Simulation summary

r2SCAN gives LiSi2N3 (Cmc21) a hole mass (along c) of 0.97 m_e, a hole mass (along a) of 3.2 m_e and a hole mass (along b) of 5.4 m_e.
r2SCAN gives Ba2EuBiO6 (P-1) a hole mass (at 7° from [01−1]) of 1.9 m_e, a hole mass (at 7° from [011]) of 6.0 m_e and a hole mass (at 3° from the normal to the bc plane) of 31 m_e.
r2SCAN+rVV10 gives TlEuBr3 (Cmcm) a hole mass (along a) of 18 m_e and a hole mass (along c) of 22 m_e.
r2SCAN+U gives ZnVP2O7 (P-1) a hole mass (at 19° from [110]) of 21 m_e and a hole mass (at 26° from the normal to the bc plane) of 26 m_e.
r2SCAN+rVV10 gives C5H6ClN3O (P21/c) a hole mass (along a) of 2.6 m_e.
r2SCAN gives Th2H2Se3 (Immm) a hole mass (along c) of 0.18 m_e, a hole mass (along b) of 0.55 m_e and a hole mass (along a) of 0.92 m_e.
r2SCAN+rVV10 gives Tl4YNp3S8 (R-3m) a hole mass (in the ab plane) of 0.85 m_e.
r2SCAN+U+rVV10 gives HgFe2Br6Cl2 (P-3) a hole mass (in the ab plane) of 4.2 m_e and a hole mass (along c) of 2.6 m_e.
r2SCAN+rVV10 gives C6H6AgLiN4 (P21/c) a hole mass (along c) of 0.85 m_e and a hole mass (normal to the bc plane) of 45 m_e.
r2SCAN+rVV10 predicts that Rb2PdCrS4 (Fddd) has a hole mass (along a) of 0.97 m_e, a hole mass (along b) of 1.2 m_e and a hole mass (along c) of 3.5 m_e.
r2SCAN predicts that Sr11Ru10O33 (P-1) has a hole mass (at 2° from b) of 3.5 m_e and a hole mass (at 19° from [111]) of 20 m_e.
r2SCAN+rVV10 predicts that Fe4Te3Se (P1) has a hole mass (at 25° from the normal to the bc plane) of 3.0 m_e, a hole mass (at 7° from [101]) of 6.4 m_e and a hole mass (at 7° from the normal to the ac plane) of 48 m_e.
r2SCAN+rVV10 gives C34H32N2S2 (P-1) a hole mass (along [01−1]) of 0.72 m_e.
r2SCAN+rVV10 gives C13H14N3O4P (C2) a hole mass (along c) of 9.0 m_e.
r2SCAN predicts that RbNaTlF3 (P21/m) has a hole mass (along b) of 0.80 m_e, a hole mass (at 4° from a) of 10 m_e and a hole mass (at 4° from the normal to the ab plane) of 38 m_e.
r2SCAN+rVV10 predicts that C22H16N2 (P-1) has a hole mass (at 18° from [101]) of 1.5 m_e, a hole mass (at 15° from [10−1]) of 3.4 m_e and a hole mass (at 17° from the normal to the ac plane) of 8.7 m_e.
r2SCAN+rVV10 gives NaScSn2Cl8 (P2/m) a hole mass (at 15° from the normal to the ab plane) of 0.63 m_e, a hole mass (at 15° from a) of 2.4 m_e and a hole mass (along b) of 3.8 m_e.
r2SCAN+U predicts that AlW2MoO8 (P2/c) has a hole mass (at 17° from the normal to the ab plane) of 6.3 m_e, a hole mass (at 17° from a) of 13 m_e and a hole mass (along b) of 22 m_e.
r2SCAN+rVV10 gives C13H18O6 (C2) a hole mass (along c) of 2.0 m_e.
r2SCAN gives Li4PdSnO6 (C2) a hole mass (at 18° from the normal to the bc plane) of 1.9 m_e, a hole mass (at 18° from c) of 3.5 m_e and a hole mass (along b) of 8.0 m_e.
r2SCAN+rVV10 predicts that C12H10BiCl3N2 (P-1) has a hole mass (at 17° from [011]) of 3.2 m_e, a hole mass (at 15° from the normal to the bc plane) of 9.8 m_e and a hole mass (at 14° from [01−1]) of 11 m_e.
r2SCAN+U+rVV10 predicts that MgMn3Br8 (R-3m) has a hole mass (in the ab plane) of 2.0 m_e.
r2SCAN predicts that YBiO4 (I41/a) has a hole mass (in the ab plane) of 5.7 m_e and a hole mass (along c) of 2.8 m_e.
r2SCAN+rVV10 predicts that C23H28N2O5 (C2) has a hole mass (along b) of 2.5 m_e.
r2SCAN+rVV10 predicts that Hg2RuBr8 (P-1) has a hole mass (at 18° from [1−1−1]) of 11 m_e, a hole mass (at 15° from c) of 15 m_e and a hole mass (at 26° from [110]) of 27 m_e.
r2SCAN predicts that Na2ClF (P4/nmm) has a hole mass (in the ab plane) of 3.5 m_e and a hole mass (along c) of 32 m_e.
r2SCAN+U predicts that YBiFe2O6 (R3) has a hole mass (in the ab plane) of 1.8 m_e and a hole mass (along c) of 2.7 m_e.
r2SCAN+rVV10 gives CsTlRuCl6 (P312) a hole mass (in the ab plane) of 7.5 m_e and a hole mass (along c) of 35 m_e.
r2SCAN+rVV10 gives tetragonal CuI a hole mass (in the ab plane) of 0.64 m_e and a hole mass (along c) of 1.2 m_e. In the lab, CuI (F-43m) shows a hole mass of 1.4 m_e (from emission band temperature shift, exciton-electron collision emission). In the lab, CuI (γ, F-43m) shows a hole mass of 1.4 m_e.
r2SCAN+rVV10 predicts that Sr2MgSb2 (Cmc21) has a hole mass (along c) of 0.52 m_e, a hole mass (along b) of 0.78 m_e and a hole mass (along a) of 0.95 m_e.
r2SCAN+U predicts that MgNiF6 (R-3) has a hole mass (in the ab plane) of 8.0 m_e and a hole mass (along c) of 7.2 m_e.
r2SCAN gives SrTiGeO5 (P21/c) a hole mass (at 13° from the normal to the bc plane) of 1.8 m_e, a hole mass (at 13° from c) of 4.0 m_e and a hole mass (along b) of 12 m_e.